Calculated properties

[HISS] C dangling bond (backed by three Si, a C adatom over a second-layer C) with N in place of the C near the interface of SiO2 on the polar faces of 4H-SiC, 0.4 Å inside the amorphous SiO2 layer from interface 1, which it forms with the Si face ((0001)) of 4H-SiC (remark: one site in one model; the same calculation in HSE06 missed its lab check): (+2/+1) charge transition level above the VBM of 4H-SiC = 0.87 eV